Simulation summary

| Compound | Space group | Case | Functional | Remark | Binding energy of interstitial Br to the vacancy (positive if they attract, without zero-point energy) [eV] | Binding energy of interstitial Br to the vacancy (positive if they attract, with zero-point energy from r2SCAN) [eV] |
|---|---|---|---|---|---|---|
| Ta2N | P-31m | Br bound to the Ta vacancy, 7 Ta and 4 N around the bromine atom | r2SCAN+rVV10 on rescaled r2SCAN geometries | not checked against measurements; the lowest interstitial has a host atom off its site, which may take a high barrier to reach; in the undisturbed crystal it would dissolve less, bind to vacancies more strongly and perhaps move faster; the small cell strains the interstitial, raising its energy | 5.96 | 5.97 |
| WN | Pm-3m | Br bound to the N vacancy, 4 W and 8 N around the bromine atom | r2SCAN+rVV10 on rescaled r2SCAN geometries | not checked against measurements; the lowest interstitial has a host atom off its site, which may take a high barrier to reach; in the undisturbed crystal it would dissolve less, bind to vacancies much more strongly and perhaps move faster; the small cell strains the interstitial, raising its energy; the small cell strains the trapped impurity, raising its energy | 2.97 | 2.97 |
| PtAl2 | Fm-3m | Br bound to the Pt vacancy, Br in 8-fold Al coordination | PBEsol on rescaled r2SCAN geometries | not checked against measurements; the lowest interstitial has a host atom off its site, which may take a high barrier to reach; in the undisturbed crystal it would dissolve less, bind to vacancies much more strongly and perhaps move faster | 2.11 | 2.11 |